DFT results

[r2SCAN meta-GGA] Co5 In1 Ti4 (space group P4/mmm): elastic constant C11 = 270 GPa, elastic constant C12 = 101 GPa, elastic constant C13 = 93.9 GPa, elastic constant C33 = 261 GPa, elastic constant C44 = 90.5 GPa, elastic constant C66 = 98.0 GPa
[r²SCAN+U] Mg1 O10 P2 V2 (space group C2/m): elastic constant C44 = 44.3 GPa, elastic constant C55 = 60.4 GPa, elastic constant C66 = 24.4 GPa, elastic constant C15 = -8.0 GPa, elastic constant C25 = 9.1 GPa, elastic constant C35 = -37.2 GPa